Computed values

Calculations on the reaction Cl* + B2H6 → H* + B2H5Cl on 2×1-reconstructed Si(100) with both atoms of each dimer terminated by one Cl apiece (lateral cell area 1.18 nm², under 10 Pa of gas) with transition-state theory on ωB97M-V//r²SCAN+rVV10 (remark: r2SCAN+rVV10 missed its lab check on sticking probabilities) yield an Arrhenius activation energy E<sub>a</sub> with the adsorbed state as initial state, T = 250 °C of 1.99 eV, a common logarithm of the forward reaction rate coefficient (per second, from the adsorbed state) at 250 °C of -8.0, a log10(k_−1/s⁻¹) for the reverse step at 250 °C of -5.5 and a log10 γ (γ = reaction probability per collision) at 250 °C of -21.2.

Calculations on the reaction MoCp2H2 → C10H11Mo* + H* (by C-H scission; MoCp2H2 = bis(cyclopentadienyl)dihydridomolybdenum) on bare (0001) face of ruthenium (lateral cell area 1.01 nm², under 10 Pa of gas) with transition-state theory on rev-vdW-DF2//r²SCAN+rVV10 (remark: this method missed its lab check on sticking probabilities; crowded by its periodic images; the adsorbed molecule has a nearly broken bond) yield an Arrhenius activation energy E<sub>a</sub> with the adsorbed state as initial state, T = 250 °C of 0.73 eV and a common logarithm of the forward reaction rate coefficient (per second, from the adsorbed state) at 250 °C of 6.1.

With transition-state theory on r²SCAN+rVV10, we obtain for the reaction HfCl4 → HfCl3* + Cl* at a full inhibitor layer of 1-hexyne (bound by BuCCH → C6H9* + ½ H2; 5.4 per nm²), less one molecule per cell, on bare (110) face of tungsten (lateral cell area 1.48 nm², under 10 Pa of gas) (remark: not checked against measurements; from a constrained structure, not a true saddle; the top may be a constrained point on the way into the layer; with estimated vibrations) an Arrhenius activation energy E<sub>a</sub> with the adsorbed state as initial state, T = 250 °C of 1.23 eV, a log10 of the pre-exponential factor for the reaction from the adsorbed state in s⁻¹ at 250 °C of 12.1, a common logarithm of the forward reaction rate coefficient (per second, from the adsorbed state) at 250 °C of 0.3 and a log10 of the forward rate per site in s⁻¹ at 250 °C, ignoring the reverse reaction of -9.2.

Calculations on the reaction O-H* + Ru(tmm)(CO)3 → O-Ru(CO)3(tmm·H)* (Ru(tmm)(CO)3 = tricarbonyl(trimethylenemethane)ruthenium) at a full inhibitor layer of acetic acid (bound by AcOH + OH* → C2H3O2* + H2O; 4.1 per nm²), less one molecule per cell, on amorphous TiO<sub>2</sub> with 4.1 OH/nm² (lateral cell area 1.46 nm², under 10 Pa of gas) with transition-state theory on optB88-vdW//r²SCAN+rVV10 (remark: not checked against measurements; one patch of a glass that a learned potential made; with estimated vibrations) yield an Arrhenius activation energy E<sub>a</sub> with the adsorbed state as initial state, T = 250 °C of 1.00 eV, a common logarithm of the forward reaction rate coefficient (per second, from the adsorbed state) at 250 °C of 2.7, a log10(k_−1/s⁻¹) for the reverse step at 250 °C of 1.1 and a log10 of the forward rate per site in s⁻¹ at 250 °C, ignoring the reverse reaction of -2.3.

With transition-state theory on rev-vdW-DF2//r²SCAN+rVV10, we obtain for the reaction FC6H4NH2 → C6H5FN* + H* (by N-H scission, opening one of the surface's Si-O bonds) on methylated amorphous SiO2 (a model of SiOCH), with 2.8 Si-CH3 and 1.4 OH per nm² (1.45 nm² cell, gas at 10 Pa) (remark: this method missed its lab check on sticking probabilities; one patch of a glass that a learned potential made; the slab may have a lower form) an Arrhenius activation energy E<sub>a</sub> with the adsorbed state as initial state, T = 250 °C of 1.44 eV, a common logarithm of the forward reaction rate coefficient (per second, from the adsorbed state) at 250 °C of -1.6, a log10(k_−1/s⁻¹) for the reverse step at 250 °C of 4.0 and a log10 of the forward rate per site in s⁻¹ at 250 °C, ignoring the reverse reaction of -7.3.

With transition-state theory on optB88-vdW//r²SCAN+rVV10, we obtain for the reaction RuO4 → RuO4* (between the inhibitors) at a full inhibitor layer of benzenethiol (bound by PhSH → C6H5S* + ½ H2; 5.4 per nm²), less one molecule per cell, on bare (111) face of copper (lateral cell area 1.48 nm², under 10 Pa of gas) (remark: not checked against measurements; from a constrained structure, not a true saddle; the adsorbed precursor is ionized, so this holds only at about one per cell; the inhibitors move aside, over an unknown barrier; the top may be a constrained point on the way into the layer; with estimated vibrations) an Arrhenius activation energy E<sub>a</sub> with the adsorbed state as initial state, T = 250 °C of 0.92 eV and a common logarithm of the forward reaction rate coefficient (per second, from the adsorbed state) at 250 °C of 3.2.

With transition-state theory on rev-vdW-DF2//r²SCAN+rVV10, we obtain for the reaction FC6H4NH2 → C6H5FN* + H* (by N-H scission, opening one of the surface's Si-N bonds) on amorphous Si<sub>3</sub>N<sub>4</sub> with 4.3×10¹⁴ cm⁻² NH<sub>2</sub> and 4.3×10¹⁴ cm⁻² NH (lateral cell area 1.16 nm², under 10 Pa of gas) (remark: this method missed its lab check on sticking probabilities; a lower path may exist; its edge-sharing tetrahedra may be unusually reactive; one patch of a glass that a learned potential made; the adsorbed and transition states count from slightly different forms of the surface; the slab has a lower form) an Arrhenius activation energy E<sub>a</sub> with the adsorbed state as initial state, T = 250 °C of 1.42 eV, a common logarithm of the forward reaction rate coefficient (per second, from the adsorbed state) at 250 °C of -1.6 and a log10 of the forward rate per site in s⁻¹ at 250 °C, ignoring the reverse reaction of -7.8.

Calculations on the reaction SiH3(NSi2H6) → SiH2(NSi2H6)* + H* on bare TiN(100) slab (lateral cell area 1.16 nm², under 10 Pa of gas) with transition-state theory on r²SCAN+rVV10 (remark: this method missed its lab check on sticking probabilities; with estimated vibrations) yield an Arrhenius activation energy E<sub>a</sub> with the adsorbed state as initial state, T = 250 °C of 0.92 eV, a log10 of the pre-exponential factor for the reaction from the adsorbed state in s⁻¹ at 250 °C of 13.7, a common logarithm of the forward reaction rate coefficient (per second, from the adsorbed state) at 250 °C of 4.8, a log10(k_−1/s⁻¹) for the reverse step at 250 °C of 9.1 and a log10 γ (γ = reaction probability per collision) at 250 °C of 0.0.